First-principles data

* monoclinic HfO2 [P21/c, #14], Ba_Hf-V_O associate, O sublattice position coordinated by 3 Hf atoms, mean separation 2.08 Å, total spin magnetization 0 μB (charge state +2), 1 μB (charge state +1): DD-r2SCAN (remark: one charge is never the lowest (negative U); one vibration describes it poorly; the carrier changes its orbital on the way; from an extrapolated curve; such barriers missed their lab check, and real ones can be far lower) classical electron-capture energy barrier from the crossing of the configuration-coordinate curves, initial charge +2 0.01 eV, Marcus barrier height for electron trapping at the defect with charge +2 0.13 eV
* β-Ga2O3, Au_Ga, Ga sublattice position coordinated by 6 O atoms, mean separation 2.00 Å, total spin magnetization 1 μB (charge state +1), 0 μB (charge state 0): DD-r2SCAN (remark: the host also self-traps holes; such barriers missed their lab check, and real ones can be far lower) classical hole-capture energy barrier from the crossing of the configuration-coordinate curves, initial charge 0 0.66 eV, Marcus hole-capture barrier, q = 0 0.39 eV
* 4H-SiC [P63mc], F on C's site next to a vacancy of C, on the hexagonal site of C and the quasi-cubic site of C, net spin 1 μB at charge +2 and 0 μB at charge +1, in a metastable form at charge +2: DD-r2SCAN (remark: it has rearranged away from the named sites; from an extrapolated curve; such barriers missed their lab check, and real ones can be far lower) classical hole-capture energy barrier from the crossing of the configuration-coordinate curves, initial charge +1 0.03 eV
* beta-Si3N4, C_Si-V_N associate, N sublattice position coordinated by 3 Si atoms, mean separation 1.73 Å, total spin magnetization 0 μB (charge state +3), 1 μB (charge state +2): r2SCAN meta-GGA (remark: one charge is never the lowest (negative U); the carrier changes its orbital on the way; such barriers missed their lab check, and real ones can be far lower) classical hole-capture energy barrier from the crossing of the configuration-coordinate curves, initial charge +2 0.31 eV
* anatase (TiO2), N_O, N↑ − N↓ equivalent to 1 μB at q = +2 and 0 μB at q = +1, higher-lying local minimum at q = +2: HSE06 hybrid DFT (remark: one charge is never the lowest (negative U); the host also self-traps holes; from an extrapolated curve; such barriers missed their lab check, and real ones can be far lower) classical hole-capture energy barrier from the crossing of the configuration-coordinate curves, initial charge +1 0.27 eV
* monoclinic ZrO2 [P21/c], Tc on Zr's site, net spin 2 μB at charge -3 and 1 μB at charge -4, in a metastable form at charge -3: HISS (remark: one charge is never the lowest (negative U); the carrier changes its orbital on the way; one vibration describes it poorly; from an extrapolated curve; such barriers missed their lab check, and real ones can be far lower) classical electron-capture energy barrier from the crossing of the configuration-coordinate curves, initial charge -3 0.35 eV